Simulation summary

Q: What does RPBE on rescaled r2SCAN geometries give for cleavage on the (111) plane of CuZn [Pm-3m] (cut between atomic planes 0.84 Å apart, with Zn outermost on one side and Cu on the other) (remark: not checked against measurements)?
A: The unrelaxed work of separation (both surfaces combined) is 2.56 J/m^2 and the peak cohesive stress in unrelaxed cleavage, approximated by the stress at r2SCAN's peak-stress opening is 14.5 GPa.

Q: What does HSE06 give for a Si dangling bond (backed by two Si and one O) with added Cl near the interface of SiO2 on Si0.75Ge0.25(001) strained to Si (0.8 Å into the Si0.75Ge0.25 from interface 2) (remark: one site in one model)?
A: The total spin magnetization in charge state 0 is 0.00 μ_B, the shortest bond length of the Cl atom, to Si, charge state 0 is 2.044 Å and the net atomic charge on the Cl atom from IAO population analysis, charge state 0 is -0.27 e.